Calculated properties

formula & case & theory & remark & result \\
\hline
binding of the NO$_{3}$⁻ anion to [Bi(NO$_{3}$)(H$_{2}$O)$_{7}$]²⁺ yielding [Bi(NO$_{3}$)$_{2}$(H$_{2}$O)$_{4}$]⁺ + 3 H$_{2}$O in water & ligand, in any protonation state: nitrate & PBE0-D3(BJ)/SMD//B3LYP-D4 with 12 explicit outer waters & the same calculation in ωB97M-V/SMD missed its lab check; the method's mean absolute error on like measurements is 3.3 log units; a species often fell apart among outer waters; a structure keeps a stray imaginary mode & decadic logarithm of the complexation constant at 25 °C 3.5 \\
the aqueous equilibrium [Co(H2O)6]³⁺ + C3H3N2⁻ ⇌ [Co(C3H4N2)(OH)(H2O)4]²⁺ + H2O & ligand, in any protonation state: imidazole & LC-ωPBE-D3(BJ)/SMD//B3LYP-D4 with no outer waters & the same calculation in ωB97M-V/SMD missed its lab check; the method's mean absolute error on like measurements is 10.4 log units & decadic logarithm of the complexation constant at 25 °C 36.0 \\
the aqueous equilibrium [Sn(C3H4N2)(H2O)3]²⁺ + C3H4N2 ⇌ [Sn(C3H4N2)2(H2O)3]²⁺ & ligand, in any protonation state: pyrazole & ωB97M-V/C-PCM//B3LYP-D4 with no outer waters & the same calculation in ωB97M-V/SMD missed its lab check & decadic logarithm of the complexation constant at 25 °C 3.5 \\
aqueous equilibrium [Cu(NO3)2(H2O)2]⁻ + NO3⁻ ⇌ [Cu(NO3)3]²⁻ + 2 H2O & ligand, in any protonation state: nitrate & DLPNO-CCSD(T)/CBS//B3LYP-D4 plus ωB97M-V/SMD solvation with no outer waters & the same calculation in ωB97M-V/SMD missed its lab check; the method's mean absolute error on like measurements is 9.5 log units & decadic logarithm of the complexation constant at 25 °C 1.5 \\
aqueous complexation reaction [Ga(H$_{2}$O)$_{6}$]³⁺ + C$_{9}$H$_{6}$NO⁻ = [Ga(C$_{9}$H$_{6}$NO)(H$_{2}$O)$_{4}$]²⁺ + 2 H$_{2}$O & ligand, in any protonation state: 8-hydroxyquinolinate & LC-ωPBE-D3(BJ)/SMD//B3LYP-D4 with no outer waters & the same calculation in ωB97M-V/SMD missed its lab check; the method's mean absolute error on like measurements is 10.4 log units & decadic logarithm of the complexation constant at 25 °C 29.2 \\
aqueous complexation reaction [V(H$_{2}$O)$_{6}$]³⁺ + C$_{5}$H$_{7}$O$_{2}$⁻ = [V(C$_{5}$H$_{7}$O$_{2}$)(H$_{2}$O)$_{4}$]²⁺ + 2 H$_{2}$O & ligand, in any protonation state: acetylacetonate & r²SCAN-D4/SMD//B3LYP-D4 with 12 explicit outer waters & the same calculation in ωB97M-V/SMD missed its lab check; the method's mean absolute error on like measurements is 2.9 log units & decadic logarithm of the complexation constant at 25 °C 14.6 \\
the aqueous equilibrium [Ge(H2O)4]²⁺ + H2PO4⁻ ⇌ [Ge(H2PO4)(H2O)2]⁺ + 2 H2O & ligand, in any protonation state: phosphate & r²SCAN-D4/SMD//B3LYP-D4 with 12 explicit outer waters & the same calculation in ωB97M-V/SMD missed its lab check; the method's mean absolute error on like measurements is 2.9 log units & decadic logarithm of the complexation constant at 25 °C 4.1 \\
ligand exchange in water ([Mn(C$_{2}$H$_{3}$O$_{2}$)(H$_{2}$O)$_{4}$]⁺ + C$_{2}$H$_{3}$O$_{2}$⁻ ⇄ [Mn(C$_{2}$H$_{3}$O$_{2}$)$_{2}$(H$_{2}$O)$_{3}$] + H$_{2}$O) & ligand, in any protonation state: acetate & ωB97M-V/SMD//B3LYP-D4 with 12 explicit outer waters & this method missed its lab check; the method's mean absolute error on like measurements is 2.5 log units; a structure keeps a stray imaginary mode & decadic logarithm of the complexation constant at 25 °C 3.0; standard Gibbs free energy change for the reaction at 25 °C -17.1 kJ mol⁻¹ \\
the aqueous equilibrium [Sc(H2O)7]³⁺ + C6H5O7³⁻ ⇌ [Sc(C6H5O7)(H2O)4] + 3 H2O & ligand, in any protonation state: citrate & ωB97M-V/C-PCM//B3LYP-D4 with no outer waters & the same calculation in ωB97M-V/SMD missed its lab check & decadic logarithm of the complexation constant at 25 °C 50.0 \\
reaction of [Bi(NH$_{3}$)$_{2}$(H$_{2}$O)$_{6}$]³⁺ with NH$_{3}$ in water to yield [Bi(NH$_{3}$)$_{3}$(H$_{2}$O)$_{5}$]³⁺ and H$_{2}$O & - & ωB97M-V/C-PCM//B3LYP-D4 with no outer waters & the same calculation in ωB97M-V/SMD missed its lab check & decadic logarithm of the complexation constant at 25 °C 4.8 \\
Al(C$_{2}$H$_{4}$NO$_{2}$)$_{2}$(H$_{2}$O)$_{2}$+ + C$_{2}$H$_{4}$NO$_{2}$- = Al(C$_{2}$H$_{4}$NO$_{2}$)$_{3}$ + 2 H$_{2}$O (in aqueous solution) & ligand, in any protonation state: glycinate & ωB97M-V/SMD//B3LYP-D4 with 12 explicit outer waters & this method missed its lab check; the method's mean absolute error on like measurements is 2.5 log units & decadic logarithm of the complexation constant at 25 °C 3.5; standard Gibbs free energy change for the reaction at 25 °C -19.9 kJ mol⁻¹ \\
binding of C$_{10}$H$_{12}$N$_{2}$O$_{8}$⁴⁻ to [Cd(H$_{2}$O)$_{7}$]²⁺ in water to give [Cd(C$_{10}$H$_{12}$N$_{2}$O$_{8}$)(H$_{2}$O)]²⁻ and 6 H$_{2}$O & ligand, in any protonation state: ethylenediaminetetraacetate & PBE0-D3(BJ)/SMD//B3LYP-D4 with 12 explicit outer waters & the same calculation in ωB97M-V/SMD missed its lab check; the method's mean absolute error on like measurements is 3.3 log units & decadic logarithm of the complexation constant at 25 °C 32.5 \\
aqueous-phase conversion of [Mn(H$_{2}$O)$_{6}$]³⁺ to [Mn(C$_{3}$H$_{2}$O$_{4}$)(H$_{2}$O)$_{4}$]⁺ by uptake of C$_{3}$H$_{2}$O$_{4}$²⁻ and loss of 2 H$_{2}$O & ligand, in any protonation state: malonate & ωB97M-V/SMD//B3LYP-D4 with 12 explicit outer waters & this method missed its lab check; the method's mean absolute error on like measurements is 2.5 log units; a structure keeps a stray imaginary mode & decadic logarithm of the complexation constant at 25 °C 13.8; standard Gibbs free energy change for the reaction at 25 °C -79.0 kJ mol⁻¹ \\
the aqueous equilibrium [VO(H2O)5]²⁺ + C5H7O2⁻ ⇌ [VO(C5H7O2)(H2O)3]⁺ + 2 H2O & ligand, in any protonation state: acetylacetonate & ωB97M-V/SMD//B3LYP-D4 with 12 explicit outer waters & this method missed its lab check; the method's mean absolute error on like measurements is 2.5 log units; a structure keeps a stray imaginary mode & decadic logarithm of the complexation constant at 25 °C 13.9; standard Gibbs free energy change for the reaction at 25 °C -79.1 kJ mol⁻¹ \\
anation of aqueous [RhCl3(H2O)3] by Cl⁻ to give [RhCl4(H2O)2]⁻ and H2O & - & ωB97M-V/SMD//B3LYP-D4 with no outer waters & this method missed its lab check; the method's mean absolute error on like measurements is 9.3 log units & decadic logarithm of the complexation constant at 25 °C 7.7; standard Gibbs free energy change for the reaction at 25 °C -43.7 kJ mol⁻¹ \\
binding of the C$_{5}$H$_{7}$O$_{2}$⁻ anion to [Ba(H$_{2}$O)$_{9}$]²⁺ yielding [Ba(C$_{5}$H$_{7}$O$_{2}$)(H$_{2}$O)$_{7}$]⁺ + 2 H$_{2}$O in water & ligand, in any protonation state: acetylacetonate & r²SCAN-D4/SMD//B3LYP-D4 with 12 explicit outer waters & the same calculation in ωB97M-V/SMD missed its lab check; the method's mean absolute error on like measurements is 2.9 log units & decadic logarithm of the complexation constant at 25 °C 5.8 \\